Computed values

[r²SCAN+rVV10] chalcopyrite CdSnAs₂(101) slab: surface energy = 0.69 J/m²
[r²SCAN] Mn₂NiAu(100) slab in I4/mmm, tetragonal: work function = 4.71 eV
[r²SCAN+rVV10] MnTaNb₂S₆ in P1, triclinic: largest atomic moment = 4.06 μB, magnetisation = 0.00 T, size of the spin polarisation at Fermi level = 0.00 %, lead of parallel spins over the best other order = -5 meV per magnetic atom
[r²SCAN+rVV10] Cu₃Ga₂P₄ in P-6m2, hexagonal: density = 4.95 g/cm³, energy above competing phases = 152 meV/atom, cohesive energy = 3.78 eV/atom, states at Fermi level = 0.20 per eV per atom